formula & case & theory & remark & q(EF = E_VBM), a-La2O3 [e] & stable charge state at the CBM of amorphous La2O3 [e] \\
\hline
interstitial H atom in the vicinity of the a-La2O3/a-SiO2 interface & 4.0 Å into the amorphous La2O3 from interface 1, bonded to 1 O at charge +2, bonded to 2 La at charge -1 & TASK & one site in one model; shallow levels aren't counted; its depth differs with its charge & 1 & -1 \\
missing O atom with N added, near the boundary of amorphous La2O3 on amorphous HfO2 & 0.5 Å into the amorphous HfO2 from interface 1 & HSE06 & one site in one model; shallow levels aren't counted; includes a wider rearrangement of the stack; a more oxidized form may be more stable & 5 & -1 \\